DFT results

At the r²SCAN level, orthorhombic Sr<sub>3</sub>In<sub>7</sub>Ga<sub>2</sub> (Cmmm, orthorhombic) shows a colour CIELAB (L*) of 83, a colour CIELAB (a*) of -1, a colour CIELAB (b*) of 2 and a colour CIELAB (C*) of 2.
According to r²SCAN, Co2GaGe (P4/mmm) has a colour CIELAB (L*) of 76, a colour CIELAB (a*) of -2, a colour CIELAB (b*) of 2 and a colour CIELAB (C*) of 3.
At the r²SCAN level, orthorhombic MgHf<sub>6</sub>Rh<sub>5</sub> (Immm, orthorhombic) shows a colour CIELAB (L*) of 74, a colour CIELAB (a*) of 0.00, a colour CIELAB (b*) of 9 and a colour CIELAB (C*) of 9.
According to r²SCAN, tetragonal La<sub>3</sub>Zn (P4/mmm, tetragonal) has a colour CIELAB (L*) of 84, a colour CIELAB (a*) of -1, a colour CIELAB (b*) of -3 and a colour CIELAB (C*) of 3.
At the r²SCAN level, tetragonal LaY<sub>2</sub>Au<sub>3</sub> (P4/mmm, tetragonal) shows a colour CIELAB (L*) of 78, a colour CIELAB (a*) of -10, a colour CIELAB (b*) of 16 and a colour CIELAB (C*) of 18.
According to r²SCAN, SrIr3Ge2 (P6/mmm) has a colour CIELAB (L*) of 83, a colour CIELAB (a*) of -7, a colour CIELAB (b*) of 13 and a colour CIELAB (C*) of 14.
At the r2SCAN+rVV10 level, orthorhombic La<sub>3</sub>C<sub>2</sub>Br<sub>3</sub> (C222<sub>1</sub>, orthorhombic) shows a colour CIELAB (L*) of 63, a colour CIELAB (a*) of -4, a colour CIELAB (b*) of 14 and a colour CIELAB (C*) of 14.
At the r²SCAN level, monoclinic CaAu<sub>6</sub>Sb<sub>2</sub> (C2/m, monoclinic) shows a colour CIELAB (L*) of 81, a colour CIELAB (a*) of 1, a colour CIELAB (b*) of 4 and a colour CIELAB (C*) of 4.
According to r²SCAN, AuAgPt<sub>6</sub>B<sub>2</sub> (P6/mmm, No. 191) has a colour CIELAB (L*) of 81, a colour CIELAB (a*) of 3, a colour CIELAB (b*) of 3 and a colour CIELAB (C*) of 4.
At the r²SCAN level, orthorhombic Sr<sub>2</sub>PdCuAl<sub>4</sub> (Amm2, orthorhombic) shows a colour CIELAB (L*) of 73, a colour CIELAB (a*) of 4, a colour CIELAB (b*) of -1 and a colour CIELAB (C*) of 4.
According to r²SCAN, Ti2TaZn3 (P4/mmm) has a colour CIELAB (L*) of 76, a colour CIELAB (a*) of 0.00, a colour CIELAB (b*) of 0.00 and a colour CIELAB (C*) of 0.00.
At the r²SCAN level, TiTa2W8 (C2/m) shows a colour CIELAB (L*) of 79, a colour CIELAB (a*) of 1, a colour CIELAB (b*) of 3 and a colour CIELAB (C*) of 3.
According to r²SCAN, orthorhombic TiPd<sub>6</sub>Au<sub>2</sub> (Fmmm, orthorhombic) has a colour CIELAB (L*) of 84, a colour CIELAB (a*) of -1, a colour CIELAB (b*) of -1 and a colour CIELAB (C*) of 1.
At the r²SCAN level, trigonal TiV<sub>8</sub>Mo<sub>3</sub> (P3m1, trigonal) shows a colour CIELAB (L*) of 82, a colour CIELAB (a*) of -1, a colour CIELAB (b*) of 1 and a colour CIELAB (C*) of 1.
According to r²SCAN, monoclinic Ni<sub>2</sub>RhSi<sub>2</sub> (C2/m, monoclinic) has a colour CIELAB (L*) of 75, a colour CIELAB (a*) of -1, a colour CIELAB (b*) of 3 and a colour CIELAB (C*) of 3.
At the r²SCAN level, tetragonal Ag<sub>4</sub>Zn<sub>5</sub>Ga (P4/mmm, tetragonal) shows a colour CIELAB (L*) of 93, a colour CIELAB (a*) of 0.00, a colour CIELAB (b*) of 2 and a colour CIELAB (C*) of 2.
According to r²SCAN, trigonal NbMoGaC (P-3m1, trigonal) has a colour CIELAB (L*) of 74, a colour CIELAB (a*) of 1, a colour CIELAB (b*) of -3 and a colour CIELAB (C*) of 3.
At the r²SCAN level, hexagonal La<sub>3</sub>IrIn<sub>5</sub> (P-62m, hexagonal) shows a colour CIELAB (L*) of 78, a colour CIELAB (a*) of 1, a colour CIELAB (b*) of -1 and a colour CIELAB (C*) of 1.
At the r2SCAN+rVV10 level, rhombohedral Sr<sub>3</sub>P (R-3m, rhombohedral) shows a colour CIELAB (L*) of 59, a colour CIELAB (a*) of -5, a colour CIELAB (b*) of 13 and a colour CIELAB (C*) of 14.
At the r²SCAN level, tetragonal HfPd<sub>7</sub>Ge<sub>2</sub> (I4/mmm, tetragonal) shows a colour CIELAB (L*) of 81, a colour CIELAB (a*) of -3, a colour CIELAB (b*) of 0.00 and a colour CIELAB (C*) of 3.
At the r²SCAN level, orthorhombic CaCoPt<sub>2</sub>Si<sub>2</sub> (Cmmm, orthorhombic) shows a colour CIELAB (L*) of 77, a colour CIELAB (a*) of 4, a colour CIELAB (b*) of 6 and a colour CIELAB (C*) of 7.
At the r2SCAN+rVV10 level, monoclinic SrCa<sub>5</sub>Bi<sub>6</sub> (P2/m, monoclinic) shows a colour CIELAB (L*) of 74, a colour CIELAB (a*) of 2, a colour CIELAB (b*) of 18 and a colour CIELAB (C*) of 18.
At the r²SCAN level, orthorhombic LaCu<sub>3</sub>Ga<sub>2</sub> (Cmmm, orthorhombic) shows a colour CIELAB (L*) of 80, a colour CIELAB (a*) of 4, a colour CIELAB (b*) of 6 and a colour CIELAB (C*) of 7.
At the r²SCAN level, Ag2Pd14Te9 (I4/m) shows a colour CIELAB (L*) of 80, a colour CIELAB (a*) of 1, a colour CIELAB (b*) of 9 and a colour CIELAB (C*) of 9.
According to r²SCAN, orthorhombic TiAu<sub>4</sub>Al (Cmmm, orthorhombic) has a colour CIELAB (L*) of 77, a colour CIELAB (a*) of 3, a colour CIELAB (b*) of 3 and a colour CIELAB (C*) of 4.
According to r²SCAN, orthorhombic Mg<sub>2</sub>Ag<sub>5</sub>Al<sub>5</sub> (Pmmm, orthorhombic) has a colour CIELAB (L*) of 86, a colour CIELAB (a*) of 0.00, a colour CIELAB (b*) of -1 and a colour CIELAB (C*) of 2.
At the r2SCAN+U level, AgNi3O2F6 (P-3m1) shows a colour CIELAB (L*) of 58, a colour CIELAB (a*) of -5, a colour CIELAB (b*) of 33 and a colour CIELAB (C*) of 34.
At the r²SCAN level, tetragonal BaZn<sub>12</sub> (I4/mmm, tetragonal) shows a colour CIELAB (L*) of 90, a colour CIELAB (a*) of -1, a colour CIELAB (b*) of -1 and a colour CIELAB (C*) of 1.
At the r²SCAN level, cubic SrMgCu<sub>4</sub> (F-43m, cubic) shows a colour CIELAB (L*) of 84, a colour CIELAB (a*) of -1, a colour CIELAB (b*) of 12 and a colour CIELAB (C*) of 12.
At the r²SCAN level, YSc2Zr2 (P4/mbm) shows a colour CIELAB (L*) of 80, a colour CIELAB (a*) of 1, a colour CIELAB (b*) of -2 and a colour CIELAB (C*) of 2.
At the r²SCAN level, hexagonal Hf<sub>10</sub>Ga<sub>3</sub>Sb<sub>3</sub> (P-62m, hexagonal) shows a colour CIELAB (L*) of 77, a colour CIELAB (a*) of 1, a colour CIELAB (b*) of 0.00 and a colour CIELAB (C*) of 1.
At the r2SCAN+U level, tetragonal NiIrO<sub>4</sub> (I4<sub>1</sub>md, tetragonal) shows a colour CIELAB (L*) of 70, a colour CIELAB (a*) of -1, a colour CIELAB (b*) of 9 and a colour CIELAB (C*) of 9.